{"compound": "SrNi12B6 (strontium nickel boride)", "space_group": "R-3m, #166", "method": "DFT (r2SCAN)", "formation energy [eV per atom]": -0.35}
{"compound": "Na4Sn3F10", "space_group": "C2/c", "method": "DFT (r2SCAN)", "formation energy [eV per atom]": -2.70}
{"compound": "ScTi2B6 (scandium titanium boride)", "space_group": "P6/mmm, #191", "method": "DFT (r2SCAN)", "formation energy [eV per atom]": -1.03}
{"compound": "Mg-Pt-In compound MgPtIn2", "space_group": "Cmcm, #63", "method": "DFT (r2SCAN)", "formation energy [eV per atom]": -0.54}
{"compound": "YNi2Sb (yttrium nickel antimonide)", "space_group": "P63/mmc, #194", "method": "DFT (r2SCAN)", "formation energy [eV per atom]": -0.61}
{"compound": "Cu4P", "space_group": "I-42m", "method": "DFT (r2SCAN)", "formation energy [eV per atom]": 0.01}
{"compound": "CsTaV2O8 (cesium tantalum vanadium oxide)", "space_group": "P21/m, #11", "method": "DFT (r2SCAN)", "formation energy [eV per atom]": -2.74}
{"compound": "KSnVSe4 (potassium tin vanadium selenide)", "space_group": "Pm, #6", "method": "r²SCAN+rVV10", "formation energy [eV per atom]": -0.90}
{"compound": "K4AgCl6", "space_group": "P4/mnc", "method": "r²SCAN+rVV10", "formation energy [eV per atom]": -1.83}
{"compound": "SnTi4C2Te", "space_group": "P-6m2, #187", "method": "DFT (r2SCAN)", "formation energy [eV per atom]": -0.79}
{"compound": "Mg-Ni-Rh compound Mg4Ni3Rh", "space_group": "R-3m, #166", "method": "DFT (r2SCAN)", "formation energy [eV per atom]": -0.21}
{"compound": "BaPoB2O6", "space_group": "R-3, #148", "method": "DFT (r2SCAN)", "formation energy [eV per atom]": -2.34}